Simulation summary

Task: estimate the PET-OMAD-S (machine-learned potential) result for In3BAl2N6 (space group Cm, No. 8).
Answer: E_f -0.49 eV atom⁻¹

Task: estimate the DFT (PBE) result for Bi5SbSe4Te5 (space group Cm, No. 8).
Answer: computed smallest valence-to-conduction band gap at the same k-point 0.166 eV